DFT results

According to B2GP-PLYP-D3(BJ)//ωB97X-D3(BJ), the gas-phase dissociative ionization e⁻ + MnCp(CO)(NCMe) → Mn(CO)(NCMe) + Cp⁺ + 2 e⁻ (NCMe: acetonitrile) (remark: not checked against measurements; a ground state's spin is unsure; spin-contaminated) has a minimum energy thermochemically required for the reaction at 0 K of 11.49 eV.
According to GGA-PBEsol, isolated Ta(ads) on biaxially strained Rh(111) (ε = −3%, compressive) (remark: the same calculation in r2SCAN+rVV10 missed its lab check on metal adatoms) has an E_b of the adatom relative to the free atom (negative = bound) of -8.390 eV.
According to harmonic transition-state theory on RPBE//rev-vdW-DF2, the CH2NH2* → CHNH2* + H* step on a θ-CuAl2(101) slab with mixed Al/Cu termination has a base-10 logarithm of the forward reaction rate constant in s⁻¹ at 200 °C of -0.7, a base-10 logarithm of the forward reaction rate constant in s⁻¹ at 300 °C of 1.6, a base-10 logarithm of the forward reaction rate constant in s⁻¹ at 400 °C of 3.3 and a log10 of the backward rate constant in site⁻¹ s⁻¹ at 300 °C and unit coverages of 5.9.
At the ωB97X-D3(BJ) level, the pre-reaction complex of the gas-phase ligand exchange AlF3 + SiH(CH3)3 → AlHF2 + SiF(CH3)3 (2S+1 = 1) shows a Si-F internuclear distance for the bond formed in going from reactants to products of 3.19 angstrom and a Si-F MBO (bond formed on reaction) of 0.00.